| compound | space group | system | method | remark | result |
|---|---|---|---|---|---|
| otherwise H-covered Si(110) | - | band of the Ge-H stretch of GeH bonded to two Ge (one mode per cell) at the reacting site after the step GeH3* → GeH* + H2(g) (at two bonded surface atoms (Ge-GeH3 and Ge-H)), 1.3 nm² cell | r2SCAN+rVV10 | not checked against measurements; this method's intensities are noisy on Si and Ge, and weak ones by twofold or more; the product may have lower forms | surface-normal component of the infrared intensity per cell 1.0 km/mol |
| gaseous TaCl4 | - | name: tantalum tetrachloride | r2SCAN-D4//ωB97X-D3(BJ) | not checked against measurements; a ground state's spin is unsure | EA_ad 1.70 eV; VDE (anion) 2.21 eV |
| gaseous AlMe2(NEtMe) | - | name: (ethylmethylamido)dimethylaluminium | ωB97M-V//ωB97X-D3(BJ) | - | N 2p component of the MO emptied upon vertical ionization 70 %; H 1s component of the MO emptied upon vertical ionization 14 %; C 2p component of the MO emptied upon vertical ionization 7 %; Al 3p component of the MO emptied upon vertical ionization 6 %; r.m.s. radius of the orbital that loses an electron on vertical ionisation 1.5 Å |
| vapor-phase elimination of atomic H from BH(OH)2 to give B(OH)2 | - | - | r2SCAN-D4//ωB97X-D3(BJ) | not checked against measurements | bond dissociation energy (BDE) at 0 K 4.29 eV |
| Ir(acac)2 adsorbed on Si-terminated IrSi(011) (axes b < a < c) | - | acac: acetylacetonate | optB88-vdW//rev-vdW-DF2 | the same calculation in rev-vdW-DF2 missed its lab check | formation energy referenced to solid Ir and gas-phase CH4, H2O and H2 8.00 eV |
| Zr2Al2O7 (amorphous) | - | reaction Al-O + H2O → Al-OH + H-O of one molecule with one Al-O bond, at one typical 1.81 Å bond of the attacked AlO5 unit, leaving O shared by 1 Al and 2 Zr, its other bonds at 112° and 133° to this one | rev-vdW-DF2 on r2SCAN+rVV10 geometries | the same calculation in r2SCAN+rVV10 missed its lab check on reaction energies; a learned potential made the glass; other bonds change too; the search is unsure in glasses with a metal; the attacked bond doesn't fully break | ΔrE relative to the infinitely separated molecule and glass, negative if exoergic 0.82 eV |
| fluorinated (10-10) facet of wurtzite-phase ZnO carrying 11.9 F per square nanometre | - | reaction ZnCl* + F* + HCl(g) → ZnCl2* + HF(g) at a top Zn atom (originally bonded to 4 F and 1 O), 1.34 nm² slab cell | ωB97M-V//r2SCAN+rVV10 | not checked against measurements; a state may be metastable; the surface is metastable, as it has a lower form | reaction energy of the ligand's uptake -0.44 eV |
| dried a-SiO2 with strained, exposed Si atoms and 1.4 free OH groups per nm² | - | P atom (bonded to 3 H, and to Si of the surface) of intact adsorbed PH3, coverage 0.69 × 10¹⁴ cm⁻² | PBEsol ΔSCF on r2SCAN+rVV10 geometries | not checked against measurements; one small patch, and a learned potential made the glass; the surface is metastable, as it has a lower form | P 2p3/2 binding energy shift relative to P bonded to 3 H in gas-phase PH3 1.38 eV |
| the aqueous cleavage of the Si-H bond of SiH2(GeH3)-H (a cluster model of SiGe) by HF | - | 3 further explicit waters, etchant at 1 mol/L, associative path | DLPNO-CCSD(T)/CBS//B3LYP-D4 plus ωB97M-V/SMD solvation | this method missed its lab check; in ωB97M-V/SMD it lies below a neighboring minimum, so is no barrier from that side | Gibbs activation energy ΔG‡ of TS1 measured from the separate reactants (2 H transfers with formation of the Si-F bond, 25 °C) 83.5 kJ mol⁻¹ |
| one silver atom on an unsupported 1T-ZrS2 monolayer with two sulfur vacancies, one on each side, at the closest possible distance | - | - | HSE06+rVV10 on r2SCAN+rVV10 geometries | the same calculation in r2SCAN+rVV10 missed its lab check; the empty opening is metastable | binding strength at the deepest site, measured from the isolated atom (positive if bound) 2.78 eV; energy of the transition state for crossing the sheet, with the free atom as zero -1.43 eV; energy of the lowest-energy site referenced to the adatom on the pristine sheet -1.22 eV; energy difference between the penetration transition state and an adatom on the pristine sheet, positive if the transition state is higher 0.13 eV |
| the reaction O2* → 2 O* on Al/Ni-terminated NiAl(110) | - | - | rev-vdW-DF2 | this method missed its lab check; it probably has a faster way to split; no saddle, as the path falls straight to the products; a reactant or product has no intact minimum | highest energy on the proposed pathway, relative to the vapor-phase reactant -1.82 eV |
| m-hafnium dioxide | - | Hf-site Ti next to an O vacancy, charge 0, spin 1, on the O site with 3 Hf at a mean 2.08 Å, about C1 symmetry, nucleus: Ti with 6 O at 2.04 to 2.26 Å, part of the defect and with the most spin | DD-PBE0 on HSE06 geometries | not checked against measurements; the sign means little, as η is near 1 | ⁴⁷Ti quadrupolar coupling constant -40.4 MHz |
| alpha-aluminium oxide | No. 167 | O-site C next to an O vacancy, charge +2, atom: O with 1 C at 1.75 Å and 4 Al at 1.85 to 2.24 Å, 1.7 Å from the defect | r2SCAN ΔSCF | such values missed their lab check | O 1s core-level binding energy shift from the defect-free crystal 1.78 eV; initial-state term of ΔEB(O 1s) (defective minus perfect crystal) 2.54 eV; final-state contribution to the O 1s core-level shift relative to the perfect crystal -0.76 eV |
| the reaction Ir(C2H5)F5* → IrF5* + C2H5* on Al/Ir-terminated IrAl(110) | - | - | optB88-vdW//rev-vdW-DF2 | this method puts whole depositions too far uphill | energy change of the surface reaction, each species adsorbed on its own -1.16 eV |
| a-In2O3 | - | O atom (bonded to 4 In; 2.83 Å from the defect) at an O vacancy (charge +2; the missing O was bonded to 4 In; nearest metals In at 2.1 Å, In at 2.2 Å, In at 2.9 Å, In at 3.0 Å and In at 3.9 Å) | r²SCAN | such values missed their lab check; a learned potential made the glass | C_Q(¹⁷O) -2.59 MHz; EFG asymmetry parameter η 0.32 |
| 3C-carborundum | No. 216 | C-site Ge | r2SCAN with HSE06 band edges | such peaks were too low in GaN | luminescence band maximum for radiative capture of an electron by the defect with charge +1 1.27 eV |
| two-atom system of uncharged Ti and Os in free space | - | spin-polarized (unrestricted), lowest state found | scalar-relativistic r2SCAN | - | expectation value of S² at a separation of 1.3 Å 0.00; expectation value of S² at a separation of 1.4 Å 0.00; expectation value of S² at a separation of 1.5 Å 0.00; expectation value of S² at a separation of 1.6 Å 0.00; expectation value of S² at a separation of 1.8 Å 0.00 |
| native copper oxide modeled as Cu2O(100) with 5.6 bridging OH nm⁻² | - | reaction RuCp2 → Ru(C5H5)* + C5H5* (RuCp2 = bis(cyclopentadienyl)ruthenium), in-plane cell area 1.43 nm² | optB88-vdW//r2SCAN+rVV10 | r2SCAN+rVV10 missed its lab check on barriers | activation barrier relative to the adsorbed state 2.62 eV; transition-state level, with the zero of energy at the separated reactants 1.76 eV |
| (100) surface of Si0.5Ge0.5 with each dimer capped by OH at silicon and H at germanium, the groups alternating sides along the row | - | O atom (in C5H8O2; bonded to H and C; donating an H bond to O) of reacted acetylacetone (enol) (inserted into a surface Ge-Si bond), coverage 0.82 × 10¹⁴ cm⁻² | PBEsol ΔSCF on r2SCAN+rVV10 geometries | one random arrangement of the alloy; other products may be lower | O 1s core-electron binding energy (CEBE) from the adsorbate-free substrate's vacuum level on a scale anchored to one measured line 537.34 eV |
| zinc-blende indium(III) arsenide | - | In-site Sr | DD-RSH-CAM | unreliable, as a larger cell changes the relaxation energy greatly; this method missed its lab check on levels | mean phonon energy Eph for capture of a hole by the -1 charge state 11 meV |
| gas-phase reaction GeMe3(OiPr) → GeHMe3 + Me2CO | - | - | CCSD(T)//PBE0-D3(BJ) | not checked against measurements | ΔH(298 K) of reaction 94.2 kJ mol⁻¹ |
| non-crystalline In–Ga–Zn oxide with [In]:[Ga]:[Zn] = 2:1:1 | - | O atom (bonded to 2 In and 1 Ga; 2.98 Å from the defect) at an O vacancy holding one H (charge +1; as H on metal; the missing O was bonded to 2 In and 2 Zn; nearest metals Zn at 1.8 Å, Zn at 2.0 Å, In at 2.3 Å, In at 2.6 Å and Ga at 3.4 Å) | r²SCAN | such values missed their lab check; a learned potential made the glass | C_Q(¹⁷O) 4.79 MHz; EFG asymmetry parameter η 0.57 |
| Sn-substitutional As in freestanding ML 1T-SnS2 | - | - | r2SCAN+rVV10 with spin–orbit coupling | such values missed their lab check | (2+/+) defect level above the top of the valence band -1.04 eV; (2+/+) defect level below the bottom of the conduction band 3.00 eV; ε(+2/+1) − E_vac -8.15 eV; (+/0) defect level above the top of the valence band 0.52 eV; (+/0) defect level below the bottom of the conduction band 1.44 eV; ε(+1/0) − E_vac -6.59 eV |
| cubic gallium(III) arsenide | - | Ga-site Sn next to a H interstitial, charge 0, C3v symmetry, local vibrational mode: the highest of 2, mainly a stretch of Sn-H | r²SCAN | - | mode kinetic energy fraction on the defect H 0.99; angle between ⟨111⟩ and the displacement of the defect H atom 0 degrees |